At the DFT (r2SCAN) level, PbLiClF₂ (Cmcm, orthorhombic) shows an energy offset between the first and second valence bands of 0.00 eV.
According to r2SCAN+rVV10, C₇H₁₆N₈O₄S₂ (C2, monoclinic) has an energy offset between the first and second valence bands of 0.00 eV.
According to r2SCAN+rVV10, C₁₆H₁₉BrN₂O₂ (P2₁, monoclinic) has an energy offset between the first and second valence bands of 0.00 eV.
According to r2SCAN+rVV10, C₁₄H₁₂Br₂N₂Pb (C2/c, monoclinic) has an energy offset between the first and second valence bands of 0.08 eV.
According to DFT (r2SCAN), rutile-type zirconium oxide has an energy offset between the first and second valence bands of 0.53 eV.
According to DFT (r2SCAN), potassium pentafluoroaluminate (P4/mmm, tetragonal) has an energy offset between the first and second valence bands of 0.36 eV.
According to DFT (r2SCAN), Ca₃NF₃ (Pm-3m, cubic) has an energy offset between the first and second valence bands of 0.00 eV.
At the DFT (r2SCAN) level, LiAcHf2N4 (Cmcm) shows an energy offset between the first and second valence bands of 0.02 eV.
According to DFT (r2SCAN), Pa₂Ba₃As₂O₅ (I4/mmm, tetragonal) has an energy offset between the first and second valence bands of 0.00 eV.
According to r2SCAN+rVV10, CaRb₆Cl₈ (R-3, rhombohedral) has an energy offset between the first and second valence bands of 0.00 eV.
At the r2SCAN+rVV10 level, LaCaKCl₆ (P-31c, trigonal) shows an energy offset between the first and second valence bands of 0.00 eV.
According to DFT (r2SCAN), AlBa₃N₃ (P2₁/c, monoclinic) has an energy offset between the first and second valence bands of 0.00 eV.
At the DFT (r2SCAN) level, SrCuSbOSe2 (P21/m) shows an energy offset between the first and second valence bands of 0.01 eV.
According to r2SCAN+rVV10, potassium tetraiodopalladate (I4/mmm, tetragonal) has an energy offset between the first and second valence bands of 0.38 eV.
According to r2SCAN+rVV10, K₄H₃Cl (Cmmm, orthorhombic) has an energy offset between the first and second valence bands of 0.06 eV.
At the DFT (r2SCAN) level, NaPmCr2O8 (I-4m2) shows an energy offset between the first and second valence bands of 0.04 eV.
According to r2SCAN+rVV10, NdCaRbCl₆ (P-31c, trigonal) has an energy offset between the first and second valence bands of 0.00 eV.
At the DFT (r2SCAN) level, GaInLi₂O₄ (P2/m, monoclinic) shows an energy offset between the first and second valence bands of 0.04 eV.
According to r2SCAN+rVV10, C17H15NO (P-1) has an energy offset between the first and second valence bands of 0.01 eV.
According to DFT (r2SCAN), Ag₃Na₂KP₂ (R-3m, rhombohedral) has an energy offset between the first and second valence bands of 0.00 eV.
According to r2SCAN+rVV10, TlNa₂RbI₄ (P2/m, monoclinic) has an energy offset between the first and second valence bands of 0.49 eV.
At the r2SCAN+rVV10 level, Ca₃Ba₃As₄P₂ (P-62m, hexagonal) shows an energy offset between the first and second valence bands of 0.00 eV.
At the DFT (r2SCAN) level, MgSeO3·2H2O (P21/c) shows an energy offset between the first and second valence bands of 0.00 eV.
According to r2SCAN+rVV10, Rb₅Se₃ (I4/m, tetragonal) has an energy offset between the first and second valence bands of 0.00 eV.
At the DFT (r2SCAN) level, copper selenophosphate (I-42m, tetragonal) shows an energy offset between the first and second valence bands of 0.00 eV.
At the r2SCAN+rVV10 level, BaSiTe₃ (P-1, triclinic) shows an energy offset between the first and second valence bands of 0.21 eV.
According to r2SCAN+rVV10, BaMgGeS4 (Fdd2) has an energy offset between the first and second valence bands of 0.00 eV.
At the r2SCAN+rVV10 level, C12H16N6O20Zn (P-1) shows an energy offset between the first and second valence bands of 0.35 eV.
At the r2SCAN+rVV10 level, Fr2SeI4 (I4/mmm) shows an energy offset between the first and second valence bands of 0.25 eV.
At the r2SCAN+rVV10 level, Hg₂GeTe₄ (I-4, tetragonal) shows an energy offset between the first and second valence bands of 0.00 eV.
At the DFT (r2SCAN) level, LiNa₂AsS₄ (I-42m, tetragonal) shows an energy offset between the first and second valence bands of 0.00 eV.
According to r2SCAN+rVV10, C₇H₃AgN₂O₂S (P2₁/c, monoclinic) has an energy offset between the first and second valence bands of 0.00 eV.